Simulation summary

Compound	Space group	Theory	Remark	Formation energy [eV atom⁻¹]
monoclinic Sr3Al2P4	#15	MS-B86bl	doubtful: it includes the strain energy of another functional's geometry	-1.06